Simulation summary

r²SCAN+rVV10 predicts that trigonal Cs2Ga6Ge3S14 (space group P-3m1, No. 164) has an in-plane (ab) electron effective mass of 0.33 m_e and an electron effective mass along c of 45 m_e. r2SCAN predicts that monoclinic CsLiBeH4 (space group P21/m, No. 11) has an effective mass mn* for electrons 4° away from [10−1] of 0.72 m_e, an electron effective mass m* along a direction tilted 31° from the reciprocal axis a* of 0.83 m_e and a me*[010] of 0.85 m_e. r²SCAN+U+rVV10 gives monoclinic Mn(HF2)F3 (space group C2/c, No. 15) an electron effective mass along c of 0.81 m_e and a me*[010] of 47 m_e. r²SCAN+rVV10 gives monoclinic UOBr2 (space group Cm, No. 8) an electron effective mass along the a axis of 4.9 m_e, a me*[010] of 12 m_e and an effective electron mass along c* of 32 m_e. r²SCAN+U+rVV10 predicts that triclinic KBiMn2Cl8 (space group P-1, No. 2) has an effective mass mn* for electrons 3° away from [1−10] of 1.0 m_e, an effective mass mn* for electrons 2° away from [110] of 4.7 m_e and a me* (2° from c*) of 10 m_e. r²SCAN+rVV10 gives monoclinic RbSn3Cl7 (space group C2/m, No. 12) an effective mass mn* for electrons 6° away from [101] of 0.32 m_e, a me*[010] of 0.46 m_e and an effective mass mn* for electrons 20° away from [10−1] of 2.8 m_e. r2SCAN gives Ca(HF2)F (space group Cmce) an electron effective mass along the a axis of 0.56 m_e, a me*[010] of 0.60 m_e and an electron effective mass along c of 0.63 m_e. r2SCAN gives triclinic LiEuP3O9 (space group P-1, No. 2) an electron effective mass in a direction tilted 19 degrees from the a axis of 0.50 m_e, an effective mass mn* for electrons 22° away from [10−1] of 0.51 m_e and an effective electron mass at 14° to the b* axis of 0.60 m_e. r²SCAN+rVV10 gives YGaTe3 (space group Ama2) an electron effective mass along the a axis of 0.16 m_e, an electron effective mass along c of 0.44 m_e and a me*[010] of 0.59 m_e. r²SCAN+rVV10 gives monoclinic Pb2PuCl8 (space group C2/m, No. 12) an electron effective mass in a direction tilted 6 degrees from the a axis of 32 m_e. r²SCAN+rVV10 predicts that C13H16N4O2 (space group P21212) has an electron effective mass along c of 2.9 m_e, a me*[010] of 3.5 m_e and an electron effective mass along the a axis of 44 m_e. r2SCAN predicts that CaAl2SiN4 (space group Pmn21) has an electron effective mass along the a axis of 0.38 m_e, an electron effective mass along c of 0.46 m_e and a me*[010] of 0.51 m_e. r2SCAN predicts that orthorhombic CaY2H8 (space group Immm, No. 71) has an electron effective mass along the a axis of 0.59 m_e, an electron effective mass along c of 0.75 m_e and a me*[010] of 1.5 m_e. r²SCAN+U gives monoclinic MgVAs2O7 (space group P21/c, No. 14) a me*[010] of 7.2 m_e and a conduction-band effective mass at 8° from the c axis of 12 m_e. r²SCAN+U predicts that triclinic Ce2Ge3O9 (space group P-1, No. 2) has an effective mass mn* for electrons 14° away from [1−10] of 0.46 m_e, an electron effective mass in a direction tilted 27 degrees from the a axis of 0.49 m_e and a me* (11° from c*) of 0.83 m_e. r2SCAN gives orthorhombic LaIrO3 (space group Pnma, No. 62) an electron effective mass along the a axis of 1.9 m_e, an electron effective mass along c of 2.0 m_e and a me*[010] of 36 m_e.